{"compound": "gaseous ZrCl4(NMe3)", "system": "name: tetrachloro(trimethylamine)zirconium", "method": "ωB97M-V without VV10//ωB97X-D3(BJ)", "dipole moment [D]": 6.00}
{"compound": "single gas-phase pair of neutral Se and Rb atoms", "system": "lowest electronic state found, positive if the Rb end is positive", "method": "scalar-relativistic r²SCAN", "dipole moment (0.3 Å apart) [D]": 0.65, "dipole moment (0.35 Å apart) [D]": -0.83, "dipole moment (0.4 Å apart) [D]": 0.35, "dipole moment (0.45 Å apart) [D]": 1.28, "dipole moment (0.5 Å apart) [D]": 1.10, "dipole moment (0.6 Å apart) [D]": 1.64}
{"compound": "gaseous SiF3(NEtMe)", "method": "PBE0-D3(BJ)", "dipole moment [D]": 3.00, "HOMO energy [eV]": -7.25, "theoretical HOMO-LUMO gap [eV]": 6.96, "zero-point energy [kJ/mol]": 318.1, "standard entropy at 298 K [J/(mol K)]": 412, "harmonic wavenumber of the strongest infrared band [cm-1]": 984}
{"compound": "gaseous TaCl3(NEtMe)", "system": "name: trichloro(ethylmethylamido)tantalum", "method": "ωB97M-V without VV10//ωB97X-D3(BJ)", "dipole moment [D]": 4.10}
{"compound": "an isolated pair of neutral C and La atoms", "system": "lowest electronic state found, positive if the La end is positive", "method": "scalar-relativistic r²SCAN", "dipole moment (0.45 Å apart) [D]": 1.07, "dipole moment (0.5 Å apart) [D]": 1.71, "dipole moment (0.6 Å apart) [D]": 1.07, "dipole moment (0.7 Å apart) [D]": 1.19, "dipole moment (0.8 Å apart) [D]": 0.91, "dipole moment (0.9 Å apart) [D]": 0.89}
{"compound": "single gas-phase pair of neutral Mn and Kr atoms", "system": "lowest electronic state found, positive if the Kr end is positive", "method": "scalar-relativistic r²SCAN", "dipole moment (1.2 Å apart) [D]": -0.78, "dipole moment (1.3 Å apart) [D]": -0.83, "dipole moment (1.4 Å apart) [D]": -0.69, "dipole moment (1.5 Å apart) [D]": -0.46, "dipole moment (1.6 Å apart) [D]": 3.74, "dipole moment (1.8 Å apart) [D]": 3.79}
{"compound": "gaseous Ir(SiH3)2(acac)(cod)", "system": "acac: acetylacetonate, cod: 1,5-cyclooctadiene", "method": "ωB97X-D3(BJ)", "dipole moment [D]": 4.25}
{"compound": "gaseous SiH3I", "method": "PBE0-D3(BJ)", "dipole moment [D]": 1.17, "HOMO energy [eV]": -7.75, "theoretical HOMO-LUMO gap [eV]": 6.81, "zero-point energy [kJ/mol]": 66.1, "standard entropy at 298 K [J/(mol K)]": 271, "harmonic wavenumber of the strongest infrared band [cm-1]": 898}
{"compound": "single gas-phase pair of neutral Kr and Tl atoms", "system": "lowest electronic state found, positive if the Tl end is positive", "method": "scalar-relativistic r²SCAN", "dipole moment (2.4 Å apart) [D]": -2.62, "dipole moment (2.6 Å apart) [D]": -2.02, "dipole moment (2.8 Å apart) [D]": -1.51, "dipole moment (3 Å apart) [D]": -1.11, "dipole moment (3.25 Å apart) [D]": -0.75, "dipole moment (3.5 Å apart) [D]": -0.49}
{"compound": "gaseous IrCp(C2H4)(CO)", "method": "PBE0-D3(BJ)", "dipole moment [D]": 3.00, "HOMO energy [eV]": -5.97, "theoretical HOMO-LUMO gap [eV]": 5.65, "zero-point energy [kJ/mol]": 389.1, "standard entropy at 298 K [J/(mol K)]": 415, "harmonic wavenumber of the strongest infrared band [cm-1]": 2078}
{"compound": "gaseous Hhfac", "system": "Hhfac: hexafluoroacetylacetone (enol), hfac: hexafluoroacetylacetonate", "method": "PBE0-D3(BJ)", "dipole moment [D]": 0.74, "HOMO energy [eV]": -8.54, "theoretical HOMO-LUMO gap [eV]": 5.53, "zero-point energy [kJ/mol]": 204.9, "standard entropy at 298 K [J/(mol K)]": 447}
{"compound": "gaseous Al(CH3CH(CH2)CH3)2(N(CH3)2)", "method": "PBE0-D3(BJ)", "dipole moment [D]": 0.28, "HOMO energy [eV]": -6.12, "theoretical HOMO-LUMO gap [eV]": 5.82, "zero-point energy [kJ/mol]": 853.2, "standard entropy at 298 K [J/(mol K)]": 553}
{"compound": "gaseous GeBr3", "system": "name: tribromogermyl radical", "method": "ωB97M-V without VV10//ωB97X-D3(BJ)", "dipole moment [D]": 0.96}
{"compound": "gaseous POBr3", "system": "name: tribromooxophosphorus", "method": "ωB97M-V without VV10//ωB97X-D3(BJ)", "dipole moment [D]": 2.65}
{"compound": "gaseous TaFCl2", "system": "name: dichlorofluorotantalum", "method": "ωB97M-V without VV10//ωB97X-D3(BJ)", "remark": "a ground state's spin is unsure; spin-contaminated", "dipole moment [D]": 0.16}
{"compound": "gaseous CoFCl", "system": "name: chlorofluorocobalt", "method": "ωB97M-V without VV10//ωB97X-D3(BJ)", "dipole moment [D]": 0.03}
{"compound": "single gas-phase pair of neutral Ca and Zn atoms", "system": "lowest electronic state found, positive if the Zn end is positive", "method": "scalar-relativistic r²SCAN", "dipole moment (0.2 Å apart) [D]": 0.84, "dipole moment (0.25 Å apart) [D]": 0.85, "dipole moment (0.3 Å apart) [D]": -0.06, "dipole moment (0.35 Å apart) [D]": -1.84, "dipole moment (0.4 Å apart) [D]": -4.15, "dipole moment (0.45 Å apart) [D]": -5.99}
{"compound": "gaseous Co(OAc)2", "system": "name: bis(acetato)cobalt", "method": "ωB97M-V without VV10//ωB97X-D3(BJ)", "dipole moment [D]": 0.11}
{"compound": "single gas-phase pair of neutral O and Pb atoms", "system": "lowest electronic state found, positive if the Pb end is positive", "method": "scalar-relativistic r²SCAN", "dipole moment (1.8 Å apart) [D]": 3.86}
{"compound": "an isolated pair of neutral P and I atoms", "system": "lowest electronic state found, positive if the I end is positive", "method": "scalar-relativistic r²SCAN", "dipole moment (2 Å apart) [D]": 1.34, "dipole moment (2.2 Å apart) [D]": 0.76}
{"compound": "gaseous Rh(C2H4)", "system": "name: (ethylene)rhodium", "method": "ωB97M-V without VV10//ωB97X-D3(BJ)", "dipole moment [D]": 1.60}
{"compound": "gaseous CF3NF2", "system": "name: pentafluoromethylamine", "method": "ωB97M-V without VV10//ωB97X-D3(BJ)", "dipole moment [D]": 0.52, "mean static electronic polarizability [Å³]": 4.56}
{"compound": "gaseous FeI(CO)2", "system": "name: dicarbonyliodoiron", "method": "ωB97M-V without VV10//ωB97X-D3(BJ)", "dipole moment [D]": 4.46}
{"compound": "gaseous Mo(C4H6)(C5H5)(allyl) (C4H6 has SMILES C=CC=C)", "system": "from the crystal with space group P21/c, 4 formula units per primitive cell", "method": "rev-vdW-DF2", "dipole moment [D]": 1.09, "mean Mo-C bond length [Å]": 2.305}
{"compound": "gaseous ZrCl4(SMe2)", "system": "name: tetrachloro(dimethyl sulfide)zirconium", "method": "ωB97M-V without VV10//ωB97X-D3(BJ)", "dipole moment [D]": 5.43}
{"compound": "gaseous ZrBr3", "method": "PBE0-D3(BJ)", "dipole moment [D]": 0.00, "HOMO energy [eV]": -6.24, "theoretical HOMO-LUMO gap [eV]": 3.51, "zero-point energy [kJ/mol]": 6.1, "standard entropy at 298 K [J/(mol K)]": 370}
{"compound": "an isolated pair of neutral Kr and Au atoms", "system": "lowest electronic state found, positive if the Au end is positive", "method": "scalar-relativistic r²SCAN", "dipole moment (0.35 Å apart) [D]": -2.56, "dipole moment (0.4 Å apart) [D]": -3.02, "dipole moment (0.45 Å apart) [D]": -1.05, "dipole moment (0.5 Å apart) [D]": 2.71, "dipole moment (0.6 Å apart) [D]": 0.18, "dipole moment (0.7 Å apart) [D]": -1.76}
{"compound": "single gas-phase pair of neutral Cr and Nb atoms", "system": "lowest electronic state found, positive if the Nb end is positive", "method": "scalar-relativistic r²SCAN", "dipole moment (1.2 Å apart) [D]": -0.19, "dipole moment (1.3 Å apart) [D]": 0.08, "dipole moment (1.4 Å apart) [D]": 0.28, "dipole moment (1.5 Å apart) [D]": 0.43, "dipole moment (1.6 Å apart) [D]": 0.69, "dipole moment (1.8 Å apart) [D]": 0.15}
{"compound": "an isolated pair of neutral H and Pb atoms", "system": "lowest electronic state found, positive if the Pb end is positive", "method": "scalar-relativistic r²SCAN", "dipole moment (0.07 Å apart) [D]": 0.01, "dipole moment (0.1 Å apart) [D]": 0.02, "dipole moment (0.125 Å apart) [D]": 0.04, "dipole moment (0.15 Å apart) [D]": 0.04, "dipole moment (0.2 Å apart) [D]": 0.03, "dipole moment (0.25 Å apart) [D]": 0.00}
{"compound": "single gas-phase pair of neutral Y and Ir atoms", "system": "lowest electronic state found, positive if the Ir end is positive", "method": "scalar-relativistic r²SCAN", "dipole moment (0.8 Å apart) [D]": -2.89, "dipole moment (0.9 Å apart) [D]": -3.56, "dipole moment (1 Å apart) [D]": -3.89, "dipole moment (1.1 Å apart) [D]": -4.32, "dipole moment (1.2 Å apart) [D]": -4.64, "dipole moment (1.3 Å apart) [D]": -4.78}
{"compound": "gaseous Ti(CH3CH(CH3)O)Cl3", "method": "ωB97X-D3(BJ)", "dipole moment [D]": 4.30}
{"compound": "gaseous Pt(NH2NH)(acac)", "system": "acac: acetylacetonate", "method": "ωB97X-D3(BJ)", "dipole moment [D]": 2.47}